DFT results

| formula | space group | system | functional | remark | result |
|---|---|---|---|---|---|
| H-terminated Si(111) (one H per surface Si atom) | - | reaction Si-H* + Zr(NMe2)4 → Si-Zr(NMe2)3* + HNMe2 (ligand exchange on a hydrogen-ended surface), 1.15 nm² cell | HSE06-D3(BJ)//r2SCAN+rVV10 with a ωB97M-V cluster correction | not checked against measurements; a lower path may exist | forward barrier from the adsorbed state 0.80 eV; barrier height measured from the separated reactants 0.06 eV; reverse barrier from the adsorbed products 0.74 eV; overall barrier E_b (biggest climb from any state to a downstream state, up to and including desorption) 0.80 eV |
| amorphous InGaZnO_x (In/Ga/Zn molar ratio 3/1/1) | - | O atom (bonded to 3 In and 1 Ga; 3.80 Å from the defect) at interstitial H (charge -1; as H on metal; nearest metals Zn at 1.6 Å, In at 2.0 Å, In at 2.7 Å, Ga at 3.1 Å and In at 3.4 Å) | r2SCAN | such values missed their lab check; a learned potential made the glass; usually not the lowest form at this charge | ¹⁷O quadrupole coupling constant (C_Q) 2.23 MHz; electric-field-gradient (EFG) asymmetry η 0.74 |
| OH-covered monoclinic HfO2(-111) (2.3 terminal OH nm⁻², 2.3 bridging OH nm⁻²) | - | band of the bend of OH bonded to two Hf (the higher in wavenumber of 2 such; 2 modes per cell) at the reacting site before the step O-H* + Si(nPr)Cl3 → O-Si(nPr)Cl2* + HCl, 1.3 nm² cell | r2SCAN+rVV10 | such values missed their lab check in r2SCAN+rVV10 | ν̃_harm of the band's lowest-wavenumber component 1081 1/cm; highest harmonic normal-mode frequency within the band 1089 1/cm |
| adsorbed SiHF3 on Pt(111) | - | - | detailed balance with unit sticking on r2SCAN+rVV10//rev-vdW-DF2 | the same calculation in rev-vdW-DF2 missed its lab check on binding energies; some starts fell apart, so it may be short-lived | lg(k_des/s⁻¹) at T = 200 °C 12.0; lg(k_des/s⁻¹) at T = 300 °C 12.4; lg(k_des/s⁻¹) at T = 400 °C 12.7 |
| reaction Ti(N(CH3)2)2Cl2* + SiI3* → Ti(N(CH3)2)2Cl* + SiClI3* on Si-terminated C49-TiSi2(021) (axes a < c < b) | - | - | harmonic transition-state theory on r2SCAN+rVV10//rev-vdW-DF2 | the same calculation in rev-vdW-DF2 missed its lab check on barriers; further bonds break past the saddle | base-10 logarithm of the per-site reverse rate constant in s⁻¹ at 300 °C and unit coverages 13.1 |
| hexagonal lanthanum(III) oxide | P-3m1 | Fe dopant on a La site (Fe_La), net spin 6 μB at charge +1 and 5 μB at charge 0 | HISS | the host also self-traps holes; such barriers missed their lab check, and real ones can be far lower | Marcus barrier for valence-band hole capture by the 0 charge state 0.00 eV |
| amorphous InGaO_x (In/Ga = 1/2) | - | Ga atom (with a share of the trapped electrons; neighbours O at 1.86, 1.91 and 2.28 Å; H at 1.79 Å; nearest metal Ga at 2.47 Å; 1.38 Å from the defect) at an O vacancy holding one H (charge -1; as H on metal; the missing O was bonded to 2 Ga; nearest metals Ga at 1.4 Å, Ga at 1.7 Å, Ga at 2.6 Å, In at 2.9 Å and In at 3.5 Å) | r2SCAN | not checked against measurements; a learned potential made the glass; metals trap two of the electrons, and in HSE06 such forms are almost never as stable as charge +1; without the cell's charged background, about 0.2 eV higher per unit of positive charge; with the core hole its sign may differ | ΔE_B(Ga 1s, initial state) with respect to the pristine-film Ga average -0.04 eV; initial-state gallium 1s core-electron binding energy minus that of the same atom without the defect 0.35 eV |
| alpha-cristobalite SiO2 (101) surface carrying 4.9 × 10¹⁴ single silanols/cm² | - | band of the Si-O stretch of O bonded to Si and Zn (one mode per cell) at the reacting site after the step Zn-O-H* + Hf(NMe2)4 → Zn-O-Hf(NMe2)3* + HNMe2 (earlier: ZnMe2 binds at O-H and loses Me as CH4, then H2O replaces the grafted group's Me with OH, releasing CH4), 1.6 nm² cell | r2SCAN+rVV10 | such values missed their lab check in r2SCAN+rVV10; the product may have lower forms | band position (harmonic approximation) 1090 1/cm; ω_harm (D in place of H) 1088 1/cm |
| TiSi | Pnma | (101) surface, FeB-type structure, axes b < c < a, 15.8 Å slab, relaxed in the 1×1 cell, cut between atomic planes 0.38 Å apart, with Ti outermost on both sides, for the Si atom 1.06 Å below the outermost atom | r2SCAN | r2SCAN probably overstates the clean faces' magnetism | atomic displacement along the outward surface normal from the bulk-truncated position 0.14 Å; magnitude of the lateral shift from the unrelaxed bulk position 0.28 Å; QTAIM atomic charge -0.67 e; nearest-neighbour Si-Si distance 2.376 Å |
| zinc monoxide (ZnO) | - | Tc dopant on a Zn site, charge +1, spin 2, about Cs symmetry, nucleus: O with 3 Zn at 1.95 to 2.03 Å and 1 Tc at 2.05 Å, 2.05 Å from the atom with the most spin, mean of 2 alike | HSE06 | - | PAW-sphere p spin population of the atom 0.082 electrons |
| dititanium nitride | P4_2/mnm | Y dopant on a Ti site (Y_Ti) | r2SCAN | not checked against measurements | defect formation energy of dissolved Y, chemical potentials fixed by bulk Y and bulk Ti 2.02 eV |
| amorphous Ga-Zn oxide (Ga:Zn = 5:1) | - | Ga atom (bonded to 4 O; 3.37 Å from the defect) at interstitial H (charge +1; as a hydroxyl; nearest metals Ga at 2.3 Å, Ga at 2.4 Å, Ga at 2.5 Å, Ga at 2.6 Å and Ga at 3.4 Å) | HSE06 on r2SCAN geometries | such values missed their lab check; a learned potential made the glass; includes a lasting rearrangement of the glass | ⁷¹Ga C_Q 20.6 MHz |
| amorphous Ga-Zn oxide (Ga:Zn = 2:1) | - | O atom (bonded to 2 Ga and 1 Zn; 3.28 Å from the defect) at interstitial H (charge -1; as a hydroxyl; nearest metals Ga at 2.4 Å, Ga at 2.6 Å, Ga at 2.9 Å, Zn at 3.0 Å and Ga at 3.1 Å) | LAK on r2SCAN geometries | such values missed their lab check; a learned potential made the glass; metals trap two of the electrons | ¹⁷O quadrupole coupling constant (C_Q) 5.49 MHz |
| amorphous InGaO_x (In/Ga = 1/5) | - | O atom (bonded to 3 Ga; 2.61 Å from the defect) at an O vacancy with one H 2.8 Å away (charge -1; as H on metal; the missing O was bonded to 3 Ga; the metals nearest to the vacant site are Ga at 1.5 Å, Ga at 1.7 Å, Ga at 2.2 Å, Ga at 3.2 Å and Ga at 3.3 Å) | r2SCAN | not checked against measurements; a learned potential made the glass; metals trap two of the electrons, and in HSE06 such forms are almost never as stable as charge +1; without the cell's charged background, about 0.2 eV higher per unit of positive charge; with the core hole its sign may differ | ΔE_B(O 1s, initial state) with respect to the pristine-film O average 0.44 eV; initial-state oxygen 1s core-electron binding energy minus that of the same atom without the defect 0.63 eV |
| 0.25 ML O(hcp)/Ru(0001)-(2×2) | - | O atom (bonded to S, and to Ru of the surface) of intact adsorbed SOCl2, coverage 0.99 per nm² | PBEsol ΔSCF on r2SCAN+rVV10 geometries | at best metastable, as a reacted form is lower | E_B(O 1s) (E_F = 0, calibrated to one experimental line) 531.84 eV |
| ring opening of Si(OH)2O(SiH2O), a cluster model of strained SiO2, by H2PO4⁻ in aqueous solution at the Si–O bond of Si(OH)2-O | - | 3 further explicit waters, etchant at 1 mol/L, associative path | ωB97M-V/SMD//B3LYP-D4 | this method missed its lab check | gas-phase electronic contribution to the activation free energy at 25 °C 21.8 kJ/mol; continuum solvation contribution to the Gibbs energy of activation at 25 °C -8.1 kJ/mol; ZPE part of the Gibbs barrier (25 °C) -3.2 kJ/mol; ΔH_therm contribution to ΔG‡(25 °C) -0.4 kJ/mol; entropy term (-TΔS) of the free energy barrier at 25 °C 0.3 kJ/mol |
| reaction Co(acac)3* → Co(CH3C(O)CHC(CH2)O)(acac)2* + H* on Si-terminated CoSi2(111) precovered with 2.0 acac per nm² | - | 1.49 nm² cell, acac: acetylacetonate | r2SCAN+rVV10//rev-vdW-DF2 | the same calculation in rev-vdW-DF2 missed its lab check on clean surfaces' barriers | reaction barrier measured from the adsorbed reactant 1.25 eV; transition-state energy referenced to the vapour-phase reactant 0.24 eV |
| amorphous InGaZnO_x (In/Ga/Zn molar ratio 2/1/3) | - | Zn atom (bonded to 4 O at 1.91 to 1.97 Å), defect-free, quenched sample 4 | r2SCAN | such values missed their lab check; a learned potential made the glass | QCC C_Q for Zn-67 -20.5 MHz; electric-field-gradient (EFG) asymmetry η 0.60 |
| cerium-doped R3m InGaZnO4 with a dopant concentration of 1.4×10²¹ cm⁻³ (11.1% of the indium sites) | - | crystal with Ga and Zn in separate layers, periodic array of neutral dopants, at the undoped r2SCAN lattice, no spin-orbit coupling | TASK on r2SCAN geometries | not checked against measurements; dopant states pin the Fermi level, so the carrier count is an estimate | mean energy of the lowest majority-spin Ce f level in the conduction band (above the valence band edge) 3.44 eV; bottom of the lowest majority-spin Ce f level in the conduction band (above the valence band edge) 3.41 eV; top of the lowest majority-spin Ce f level in the conduction band (above the valence band edge) 3.52 eV; filling of the lowest majority-spin Ce f level in the conduction band 80 %; share on Ce of the lowest majority-spin Ce f level in the conduction band 96 % |
| adsorbed bismuth cluster of 3 atoms on clean GaN(10-10) | - | lowest heaped or upright form | r2SCAN+rVV10 | - | min. d(Bi–Bi), intracluster 2.87 Å; shortest distance to a surface N atom 2.23 Å; Q_Bader of the cluster 0.42 e; total Hirshfeld spin moment of the cluster 0.8 μ_B; cluster–support adhesion energy, E_adh (gas-phase cluster fixed in the adsorbed geometry as reference, positive for binding) 3.38 eV |
| iridium | Fm-3m | kink in a densely packed, square-faceted step of type A on the (111) facet, unreconstructed, from the vicinal (15 13 23) surface with kinks 12.2 Å apart and terraces 8.9 Å wide, for the Ir atom with 8 neighbours within 3.25 Å | PBEsol | - | z − z_bulk (z along the outward normal of the vicinal surface) -0.11 Å; mean bond strain with respect to the bulk crystal -1.4 %; centroid of the occupied d-projected DOS with respect to E_F -3.04 eV |
| bare (110) face of GaAs with −3.0% strain parallel to the surface | - | neutral Al atom on Ga's site, 1.27 nm² cell | r2SCAN+rVV10 | this method missed its lab check | ΔE_seg from layer 6 to the surface layer, negative when the atom prefers the surface layer 0.19 eV; segregation energy from the 6th to the 2nd atomic layer, negative if favorable -0.02 eV; segregation energy, 6th atomic layer → 3rd atomic layer (negative = favourable) 0.01 eV; segregation energy from layer 6 to layer 4, negative if favorable 0.00 eV |
| W diffusion along the Σ11 (113)[1-10] symmetric tilt grain boundary in bcc Mo | - | - | PBEsol | the same calculation in r2SCAN missed its lab check | activation energy for migration of the W interstitial or interstitialcy along [1-10] 1.18 eV; activation energy for migration of the W interstitial or interstitialcy along [33-2] 1.39 eV |
| bare Au(111) | - | ordered monolayer of the amine C18H39N (R-NH2 → RNH2*, R = octadecyl), 4.58 molecules per nm², 1 per cell | rev-vdW-DF2 | without the herringbone reconstruction | number of gauche defects in the tails 0 per cell; average number of bonds to the surface 1 per molecule; adsorbate–substrate bond distance r(N–Au) 2.51 Å |